Simulation summary

| formula | space group | system | functional | cubic-to-harmonic force ratio in percent at classical thermal displacements | percentage contribution of four-phonon processes to the scattering of heat-carrying phonons | 100 × κC/(κP + κC) |
|---|---|---|---|---|---|---|
| In₂ZnTeS₃ | P2/m, monoclinic | at 300 K | r2SCAN+rVV10 | 20 | 9 | 3 |